Computed values

rev-vdW-DF2 run on solid C8H24B2N2 (SMILES CC(C)(C)[NH+]1[BH2-][NH+](C(C)(C)C)[BH2-]1), molecular crystal, space group 61 (Pbca), unit cell of 4 formula units (remark: this method missed its lab check on differences between like compounds) finished: zero-point energy contribution to the sublimation enthalpy = -2.4 kJ/mol
rev-vdW-DF2 run on solid Bi(C3HF6O)3(py)2 (C3HF6O has SMILES [O-]C(C(F)(F)F)C(F)(F)F), molecular crystal, space group P32, 3 formula units per primitive cell (remark: this method missed its lab check on differences between like compounds) finished: zero-point energy contribution to the sublimation enthalpy = -4.5 kJ/mol